{"formula": "rhombohedral CuLiIBr", "sg": "R3m", "xc": "GGA-PBE", "volume [Å³/atom]": 27.3}
{"formula": "trigonal Ga6In2Se5S3", "sg": "P3m1", "case": "-1.5% biaxial strain in the (0001) plane", "xc": "HSE06@PBE", "calculated band gap [eV]": 1.76}
{"formula": "orthorhombic Cs3Cl2Br", "sg": "Immm", "xc": "GGA-PBE", "shear modulus (Hill average) [GPa]": 5.77, "Young's modulus (Hill average) [GPa]": 14.86}
{"formula": "monoclinic ZnCd3S3Se", "sg": "Pm", "case": "+2.25% uniaxial strain along [010], other dimensions held", "xc": "GGA-PBEsol", "hole mass (harmonic mean over directions) [m_e]": 0.319, "energy relative to the unstrained cell [meV/atom]": 2.798, "uniaxial stress, positive in tension [GPa]": 1.911}